DFT results

Within DD-PBE0 on HSE06 geometries, the N_O-Cu_i complex in α-Al2O3 (R-3c) (charge +1, spin 1/2, about C1 symmetry, nucleus: Al with 5 O at 1.83 to 2.12 Å and 1 N at 1.88 Å, 2.8 Å from the atom with the most spin) (remark: the isotropic part lacks core polarization) is found to have an isotropic ²⁷Al hyperfine coupling a of -7.40 MHz and an axial ²⁷Al hyperfine coupling b (A∥ = a + 2b) of 0.61 MHz.

Within r2SCAN+rVV10, an O atom (bonded to C and Al, and to Si of the surface) of intact adsorbed AlMe2(OiPr) on Si(100)-(2×1) with two F atoms per dimer, one at each end (coverage 0.85 per nm²) (remark: at best metastable, as a reacted form is lower) is found to have a bond length O-C of 1.53 Å, a bond length O-Al of 1.89 Å, a bond length O-Si (to the surface) of 1.76 Å and a height above the adsorbate-free surface's top heavy atom of 0.4 Å.

adsorbed Re cluster of size n = 5 on Cu(100) (unreacted with the surface) was studied in GGA-PBEsol (remark: the same calculation in r2SCAN+rVV10 missed its lab check), where its energy of the heaped or upright form less the flat-lying form equals -1.05 eV.

Within BEEF-vdW on rev-vdW-DF2 geometries, an ordered monolayer of the phosphonic acid C11H26NO3P (R-PO(OH)2 → RPO3H* + ½ H2, R = 11-aminoundecyl) on bare Ta(110) surface (remark: not checked against measurements; a small difference, which magnifies errors) is found to have a reaction energy per added molecule (on going from 3.72 to 4.35 per nm², negative if favourable) of -4.1 eV and a reaction energy per added molecule (on going from 4.35 to 5.21 per nm², negative if favourable) of -0.9 eV.

Sb_Y in C-type Y2O3 (on the Y site with 6 O neighbours at a mean 2.28 Å, net spin 0 μB at charge 0 and 1 μB at charge -1, in a metastable form at charge 0) was studied in HISS (remark: one charge is never the lowest (negative U); this method missed its lab check), where its transition level above valence band (0/-1) equals 5.19 eV and its transition level below conduction band (0/-1) equals 1.23 eV.

A Zn atom (bonded to 4 O; 3.60 Å from the defect) at interstitial H (charge -1; as H on metal; nearest metals Zn at 1.6 Å, Zn at 1.7 Å, Zn at 2.7 Å, In at 2.9 Å and Zn at 3.2 Å) in amorphous In-Zn oxide (In:Zn = 1:3) was studied in HSE06 on r2SCAN geometries (remark: such values missed their lab check; a learned potential made the glass; usually not the lowest form at this charge; includes a lasting rearrangement of the glass), where its quadrupole coupling C_Q of ⁶⁷Zn equals -22.8 MHz.

Ag_i in In3AlAs4 (P-43m) (an ordered alloy) was studied in HSE (remark: a lower state may be missing; this method missed its lab check), where its highest stable charge equals 1 e and its lowest stable charge equals 0.00 e.

Within ωB97M-V//ωB97X-D3(BJ), gaseous Mn(OH)(hfac)⁻ (anion of: (hexafluoroacetylacetonato)(hydroxo)manganese) (remark: spin-contaminated) is found to have a ground-state spin multiplicity of 5.